DFT results

Calculations on tetragonal MnFeZn$_4$ in #123 (+1.6% uniaxial strain along [100]) with BLYP yield a density of states N(E) averaged over approximately E$_F$ ± 0.2 eV of 0.556 states/eV per atom, a near-E$_F$ spin polarization of -26.40 % and a max. atomic spin moment m$_s$ of 2.865 μB.
Calculations on Be2SSe in I-42d (+1.6% uniaxial strain along [100]) with r²SCAN+D3(BJ) yield a calculated E$_{gap}$ of 3.2 eV.
Calculations on orthorhombic calcium metaborate in #66 with HISS+SOC yield a conduction-band effective mass of 1.13 m_e.
With HSE06 hybrid DFT, we obtain for Heusler MnCo$_2$Sn (+3% biaxial strain in the (001) plane) (remark: doubtful) a lowest optical-branch frequency at the BZ center (negative for an imaginary mode) of 143.1 1/cm.
With PET-OMAD-S (machine-learned potential), we obtain for NiB in I41/amd a Debye characteristic temperature from elastic data of 648.3 K.
Calculations on trigonal RbHgScF$_6$ in #149 (-1.2% uniaxial strain along [11-20]) with SOGGA11-X yield a calculated minimum direct band gap of 7.730 eV.
With rVV10, we obtain for rhombohedral Ag$_5$Sn in #155 a density of states N(E) averaged over approximately E$_F$ ± 0.2 eV of 0.276 states/eV per atom.
Calculations on cubic La$_3$SnO in #221 with OFR2 yield a formation enthalpy of -1.6 eV atom⁻¹.